{"compound": "anatase TiO2(001), initially without adsorbates, modified by swapping 5.5 O per square nanometre for 2 Cl apiece", "system": "cell area 1.28 nm²", "method": "r2SCAN+rVV10", "remark": "a rebuilt layer, which a real surface needn't reach; the starting surface has a lower form", "⟨q_Bader⟩ before modification, surface Ti sites taking up 1 added Cl [e]": 2.32, "mean QTAIM (Bader) atomic charge of surface Ti in the modified surface, 1 added Cl attached [e]": 2.28, "pre-modification average Ti–O back-bond distance (bonds that remain unbroken) at surface Ti sites that bind 1 added Cl [angstrom]": 1.927, "post-modification average Ti–O back-bond distance (unbroken bonds) at surface Ti sites with 1 added Cl [angstrom]": 1.909}